DFT results

rhombohedral intermetallic Zn3Ga5 [R-3m], Cd substitutional on Zn (Cd_Zn), 1 out of 12 by r2SCAN -> substitution energy E_sub 0.16 eV
TaNb5Ru6 [Immm] by PBEsol -> formation energy from the elements -0.27 eV/atom
AlB2P2As [I-4m2], (100) surface, 3.4 Å film by MVS -> calculated VBM–CBM gap 1.60 eV
RhNiCu2 [R-3m], (11-20) surface, 6.4 Å film by PBEsol -> net magnetization 0.16 μB/atom
monoclinic VLi6SbO8 [P2] by HSE06 (remark: doubtful) -> orientationally averaged effective hole mass (harmonic average) 1.739 m₀
MgVRuCo [F-43m], neutral Mg vacancy, 32-atom cell by BLYP -> density of electronic states g(E) within roughly 0.4 eV on either side of the Fermi level 0.582 states/eV per atom
Sn4Ge11Si [P3m1], Bi substituting for Sn (site 3 of 4), 1 in 12 by r2SCAN -> density of electronic states g(E) within roughly 0.4 eV on either side of the Fermi level 0.175 states/eV per atom
orthorhombic intermetallic ScHfAg(100) surface [Pnma], t_film = 9.5 Å by PBEsol -> surface energy σ 1.74 J/m²
tetragonal intermetallic Ti5Mn4Co [P4/mmm] by BLYP (remark: doubtful: it includes the strain energy of another functional's geometry) -> formation energy from the elements -0.32 eV/atom
tetragonal HgFr2F2Cl2 [I4/mmm] by r2SCAN+D3(BJ)-ATM -> average volume per atom 28.6 Å³/atom
chalcopyrite AlCuS2, Li substitutional on Cu (Li_Cu), 1 out of 10 by HSE06 -> substitution energy E_sub -1.72 eV
trigonal intermetallic TaMo2 [P-3m1], neutral B in an interstitial position (B_i), supercell of 36 atoms by r2SCAN -> density of electronic states g(E) within roughly 0.4 eV on either side of the Fermi level 0.507 states/eV per atom
Nb4Mn5Al [P4/mmm], neutral Nb-on-Al antisite, 40-atom cell by PBEsol -> density of electronic states g(E) within roughly 0.4 eV on either side of the Fermi level 0.826 states/eV per atom
CsYIn2Cl6 [R3], neutral Y-on-In antisite (site 2 of 2), 30-atom cell by r2SCAN -> average outward breathing displacement of the defect's nearest neighbours -0.360 Å, largest displacement magnitude among host-lattice atoms 0.729 Å
Ti3Sn [Cmcm], (010) surface, 15.6 Å film by r2SCAN -> density of electronic states g(E) within roughly 0.2 eV on either side of the Fermi level 1.091 states/eV per atom
Ni2AgAl3 [P3m1], Co substituting for Ni (6-fold site), 1 in 8 by r2SCAN -> unit cell dimension a 2.776 Å, lattice constant c 12.39 Å, mean distance between the dopant and its 6 nearest neighbours 2.442 Å, change in cell volume per atom -0.088 %
orthorhombic cobalt nickel boride (CoNiB2) [Amm2] by r2SCAN -> average volume per atom 7.8 Å³/atom
rhombohedral Lu3Te2SeH3 [R32] by PBEsol -> static relative permittivity 16.6
cubic lithium magnesium silicide (Li2MgSi) [F-43m], neutral Mg monovacancy (V_Mg), 64-atom supercell, elemental reference states by LAK (remark: doubtful: it includes the strain energy of another functional's geometry) -> formation energy E_f -0.49 eV
monoclinic yttrium cobalt telluride (Y3CoTe) [P2_1/m] by HSE06 -> density of electronic states g(E) within roughly 0.2 eV on either side of the Fermi level 0.416 states/eV per atom
hexagonal AgLa3SiSe7 [P6_3], As substitutional on Se (As_Se) (site 1 of 3), 1 out of 28 by PBEsol -> substitution energy E_sub 2.24 eV
W [Im-3m], Y substituting for W, 1 in 32 by LDA -> density of electronic states g(E) within roughly 0.4 eV on either side of the Fermi level 0.459 states/eV per atom
Pt7Ni2 [P-31m] by PET-OMat-S (machine-learned potential) -> VRH shear modulus G 65.54 GPa, Young's modulus (Voigt–Reuss–Hill average) 179.2 GPa, C11 327.1 GPa, C12 185.1 GPa, C13 166.5 GPa, C33 336.1 GPa
tetragonal intermetallic MnCo4(110) surface [I4/m], t_film = 7.7 Å by HSE12 -> density of electronic states g(E) within roughly 0.2 eV on either side of the Fermi level 0.186 states/eV per atom, spin polarization near E_F 12.34 %, largest local magnetic moment (spin contribution) 4.022 μB